{"compound": "single Cu atom adsorbed at the B step edge (triangular microfacet) of Pd(111)", "method": "transition-state theory on RPBE with PBEsol's prefactor", "remark": "the same calculation in r2SCAN+rVV10 missed its lab check on barriers; the slab's magnetism may be an artefact", "rate per path of descending the step by a hop (25 °C) [s⁻¹]": 16000, "rate per path of descending the step by a hop (100 °C) [s⁻¹]": 700000, "rate per path of descending the step by a hop (250 °C) [s⁻¹]": 5.2e+07, "rate per path of descending the step by a hop (400 °C) [s⁻¹]": 5.7e+08}